DFT results

pseudomorphic tungsten on silver (111) | PBEsol (remark: the same calculation in r2SCAN+rVV10 missed its lab check on wetting) | film growth energy per atom for ML 1 with unstrained bulk metal as the reference (negative sign = wetting) 2.03 eV | ΔE per atom for adding monolayer 2 from unstrained bulk metal -0.04 eV | ΔE per atom for adding monolayer 3 from unstrained bulk metal 0.44 eV | difference in surface energy between the 1 ML-covered and clean substrate, film atoms referenced to the bulk metal 4.56 J m-2 | binding energy per atom of the first monolayer relative to free atoms (positive = bound) 7.12 eV | energy per atom to bury the first monolayer beneath the top substrate layer -0.52 eV
pseudomorphic tungsten on osmium (0001) | RPBE (remark: the same calculation in r2SCAN+rVV10 missed its lab check on wetting) | film growth energy per atom for ML 1 with unstrained bulk metal as the reference (negative sign = wetting) 0.24 eV | ΔE per atom for adding monolayer 2 from unstrained bulk metal 0.35 eV | ΔE per atom for adding monolayer 3 from unstrained bulk metal 0.44 eV | difference in surface energy between the 1 ML-covered and clean substrate, film atoms referenced to the bulk metal 0.58 J m-2 | binding energy per atom of the first monolayer relative to free atoms (positive = bound) 7.42 eV | energy per atom to bury the first monolayer beneath the top substrate layer -0.26 eV